Compound; Space group; System; Functional; Remark; Calculated energy band gap [eV]
Ni5Fe; C2/m, no. 12; -; PBEsol; -; 0.00
Ni6MnMo; P-6m2, no. 187; -; HSE06; doubtful: the cell isn't fully relaxed; 0.00
Cu2HgSnSeS2Te; Cm; -; HSE06; doubtful; 0.50
CrCoLa2O6; R-3, no. 148; -; HSE06; -; 3.07
Sc6WO12; R-3; -2% uniaxial strain along [1-100]; HSE06; -; 4.73
Sc2CF2; R-3m, no. 166; applied [11-20]–[0001] shear of +2.25%; r2SCAN+D3(BJ); -; 1.24
C4H12Br6O4Ta2; P-1, no. 2; pressurized to 1.5 GPa; HSE06+D3(BJ); -; 3.57
Pt3Mo; R-3m, no. 166; -; r2SCAN+rVV10; -; 0.00